Calculated properties

r2SCAN+rVV10 gives a shorted capacitor of polar (Pca21) Hf0.5Zr0.5O2 (001) between W(110) electrodes (8 cation planes thick, ordered alloy, at +1% biaxial strain, bcc W strained to fit the film, abrupt single-domain model, polarization counted from cubic fluorite, at the interface that the polarization points away from) (remark: not checked against measurements) an area-normalised count of contacts from film zirconium to electrode tungsten of 13.6 per nm², a min. contact length (film Zr to electrode W) of 2.94 Å and an average Zr–W contact length (Zr in the film, W in the electrode) of 3.41 Å.